Computed values

SrZnRhSn₂ (P4/nmm, No. 129), (100) slab, 6.9 Å film by r2SCAN meta-GGA (remark: doubtful) => density of states within about 0.2 eV of the Fermi level 0.515 states/eV per atom
Mg2Si2PAs3 (C2), Se substituting for P, 1 in 4 by DFT-LDA (remark: doubtful: it includes the strain energy of another functional's geometry) => substitution energy 0.49 eV
B$_{2}$PSb (R3m, no. 160) by DFT (PBEsol) => formation energy 0.13 eV per atom
Ca2Zn4InGa3 (P-4m2), neutral Zn vacancy (site 1 of 3), 30-atom cell by r2SCAN meta-GGA => mean outward shift of the defect site's first shell of neighbours -0.166 Å, largest shift of a host atom 0.171 Å